Calculated properties

Within PBEsol+D3(BJ), Sr₂Ca₂MgIn₃ [R3m, No. 160] is found to have a calculated energy band gap of 0.0 eV.

Ti₂In₂N [R3̄m, No. 166] was studied in HISS, where its calculated energy band gap equals 0.0 eV.

a (010)-oriented cadmium orthostannate surface [C2/m, No. 12] (8.2 Å film) was studied in r2SCAN meta-GGA, where its calculated energy band gap equals 1.2 eV.

Within DFT-LDA, a film with its surfaces parallel to the (112̄0) planes of MgCd₂HgTe₄ (about 9 Å thick, with S for the outermost Te) is found to have a calculated energy band gap of 0.9 eV.